First-principles data

| compound | space group | theory | result |
|---|---|---|---|
| NbTlFr2O4 | I-4, No. 82 | r2SCAN | m* of holes parallel to the (001) plane 5.3 m0; hole effective mass along the c axis 9.0 m0 |
| Rb4Cd3F10 | I4/mmm | r2SCAN | m* of holes parallel to the (001) plane 1.2 m0 |
| Na3LaMn3O3(AsO4)3 | P63/m | r²SCAN+U | m* of holes parallel to the (001) plane 24 m0; hole effective mass along the c axis 1.9 m0 |
| Ca4SnS5 | I4/mmm | r2SCAN | m* of holes parallel to the (001) plane 0.078 m0 |
| YBaF5 | C2/c, No. 15 | r2SCAN | m_h* (⊥ bc plane) 3.8 m0; hole effective mass along the c axis 8.4 m0; effective mass of holes in the b direction 18 m0 |
| NH4PO2N2H4 | P21/c, No. 14 | r²SCAN+rVV10 | hole effective mass at 19° from the a axis 4.4 m0; hole effective mass at 19 degrees from the direction perpendicular to the ab plane 6.0 m0; effective mass of holes in the b direction 20 m0 |
| SnMnTl2Te4 | I-42m, No. 121 | r²SCAN+rVV10 | m* of holes parallel to the (001) plane 0.39 m0; hole effective mass along the c axis 2.0 m0 |
| FeAgTlBr4 | I-4, No. 82 | r²SCAN+U+rVV10 | m* of holes parallel to the (001) plane 2.1 m0; hole effective mass along the c axis 3.3 m0 |